Simulation summary

[ωB97M-V//ωB97X-D3(BJ)] gas-phase dissociation AlCl(NEt2)⁺ → AlCl⁺ + NEt2 (remark: not checked against measurements): E_diss at 0 K = 4.63 eV
[ωB97M-V//ωB97X-D3(BJ)] gas-phase dissociation HfCl3(NHtBu)⁺ → HfCl2(NHtBu)⁺ (rearranged) + Cl (remark: not checked against measurements): E_diss at 0 K = 2.94 eV
[ωB97M-V//ωB97X-D3(BJ)] gas-phase fragmentation reaction [CH₂FCN]⁺ → [CN]⁺ + CH₂F, parent molecule: fluoroacetonitrile (remark: not checked against measurements): E_diss at 0 K = 6.74 eV
[ωB97M-V//ωB97X-D3(BJ)] gas-phase unimolecular decomposition of the Co(CO)(NO)(PH₃) cation to the Co(CO)(PH₃) cation and neutral NO (remark: not checked against measurements; unsure, as CCSD(T) disagrees; spin-contaminated): E_diss at 0 K = 0.84 eV